Calculated properties

We ran r²SCAN on nickel(II) telluride (R3m, No. 160) and found that its unscreened plasma energy of free electrons is 3.75 eV, its least unscreened plasma energy over polarisations is 2.74 eV, its lowest plasmon is 18.40 eV, its plasmonic quality −ε1/ε2 at 633 nm is 0.39, its sunlight absorbed by an opaque piece is 41 % and its daylight through a 10 nm film is 28 %. When MgAg2Ga3 (Pmc21) is calculated with r²SCAN, the unscreened plasma energy of free electrons is 5.97 eV, the least unscreened plasma energy over polarisations is 5.71 eV, the lowest plasmon is 12.83 eV, the plasmonic quality −ε1/ε2 at 633 nm is 0.93, the sunlight absorbed by an opaque piece is 21 % and the daylight through a 10 nm film is 14 %. We ran r²SCAN on Mg2Rh5GaSi2 (P4/mbm) and found that its unscreened plasma energy of free electrons is 3.27 eV, its least unscreened plasma energy over polarisations is 2.22 eV, its lowest plasmon is 19.59 eV, its plasmonic quality −ε1/ε2 at 633 nm is 0.08, its sunlight absorbed by an opaque piece is 45 % and its daylight through a 10 nm film is 31 %. We ran r²SCAN on fcc Fe (Fm-3m) and found that its unscreened plasma energy of free electrons is 7.40 eV, its lowest plasmon is 11.77 eV, its plasmonic quality −ε1/ε2 at 633 nm is 0.38, its sunlight absorbed by an opaque piece is 34 %, its daylight through a 10 nm film is 27 % and its mean interband ε2 from 800 to 2500 nm is 18. Experiment gives Fe (Im-3m) a plasma energy of 3.94 eV (from infrared Drude fit, optical). We ran r²SCAN on Hf4MoC3N2 (R-3m) and found that its unscreened plasma energy of free electrons is 3.92 eV, its least unscreened plasma energy over polarisations is 1.90 eV, its lowest plasmon is 22.87 eV, its plasmonic quality −ε1/ε2 at 633 nm is 0.68, its sunlight absorbed by an opaque piece is 43 % and its daylight through a 10 nm film is 49 %. We ran r²SCAN on Pd$_{3}$AuB (Pm-3m, No. 221) and found that its unscreened plasma energy of free electrons is 2.77 eV, its lowest plasmon is 22.97 eV, its plasmonic quality −ε1/ε2 at 633 nm is 0.30, its sunlight absorbed by an opaque piece is 38 %, its daylight through a 10 nm film is 23 % and its mean interband ε2 from 800 to 2500 nm is 50. We ran r2SCAN+rVV10 on TiSnSe$_{4}$ (P2/m, No. 10) and found that its unscreened plasma energy of free electrons is 1.94 eV, its least unscreened plasma energy over polarisations is 1.40 eV, its lowest plasmon is 18.40 eV, its sunlight absorbed by an opaque piece is 66 %, its daylight through a 10 nm film is 52 % and its width of hyperbolic range is 0.00 eV. When YPd6Ga4 (P-6m2) is calculated with r²SCAN, the unscreened plasma energy of free electrons is 4.09 eV, the least unscreened plasma energy over polarisations is 3.92 eV, the lowest plasmon is 13.20 eV, the plasmonic quality −ε1/ε2 at 633 nm is 0.26, the sunlight absorbed by an opaque piece is 40 % and the daylight through a 10 nm film is 30 %. We ran r²SCAN on Rh$_{4}$Zn$_{3}$In (R-3m, No. 166) and found that its unscreened plasma energy of free electrons is 6.17 eV, its lowest plasmon is 18.46 eV, its sunlight absorbed by an opaque piece is 39 %, its daylight through a 10 nm film is 26 %, its width of hyperbolic range is 0.00 eV and its mean interband ε2 from 800 to 2500 nm is 15. When CaCu$_{2}$Si (R3m, No. 160) is calculated with r²SCAN, the unscreened plasma energy of free electrons is 4.95 eV, the least unscreened plasma energy over polarisations is 2.74 eV, the lowest plasmon is 13.19 eV, the plasmonic quality −ε1/ε2 at 633 nm is 0.45, the sunlight absorbed by an opaque piece is 43 % and the daylight through a 10 nm film is 44 %. We ran r²SCAN on Cu$_{3}$Au (Pmmn, No. 59) and found that its unscreened plasma energy of free electrons is 7.92 eV, its least unscreened plasma energy over polarisations is 7.26 eV, its plasmonic quality −ε1/ε2 at 633 nm is 0.85, its sunlight absorbed by an opaque piece is 23 %, its daylight through a 10 nm film is 32 % and its width of hyperbolic range is 0.00 eV. We ran r2SCAN+rVV10 on AgAu$_{2}$AlTe$_{4}$ (I-42m, No. 121) and found that its unscreened plasma energy of free electrons is 3.32 eV, its least unscreened plasma energy over polarisations is 3.09 eV, its lowest plasmon is 1.87 eV, its width of clear window above plasmon is 0.00 eV, its sunlight absorbed by an opaque piece is 56 % and its daylight through a 10 nm film is 84 %.